Computed values

MEAM (force field) gives the (1 1 0) surface plane of PdNi3 (Pmmm) (6.2 Å film) a surface energy of 1.50 J/m2.